Simulation summary

YMoSbO7 [R-3, No. 148] by r2SCAN+rVV10 → volume per atom 14.7 Å^3/atom